DFT results

[DFT-HSE06] B4 zinc monoxide, vacancy–vacancy defect pair (Va_Zn–Va_O), charge +2, spin 1, about Cs symmetry, nucleus: Zn with 4 O at 1.90 to 2.00 Å, 4.69 Å from the atom with the most spin (remark: the isotropic part lacks core polarization): ⁶⁷Zn HFC tensor eigenvalue of least magnitude = -1.54 MHz, ⁶⁷Zn principal hyperfine coupling constant (intermediate in magnitude) = -2.01 MHz, ⁶⁷Zn principal hyperfine coupling constant (largest in magnitude) = -2.25 MHz